* Al11InO17 (space group P63/mmc): r²SCAN indium electric field gradient (V_zz) -4.66 ×10²¹ V/m², EFG asymmetry (In) 0.00, unsigned quadrupole coupling constant (QCC) of In 86.9 MHz, highest-frequency In NQR line 14.5 MHz
* Fr2Te5 (space group C2/m): r2SCAN+rVV10 francium electric field gradient (V_zz) -9.70 ×10²¹ V/m², EFG asymmetry (Fr) 0.14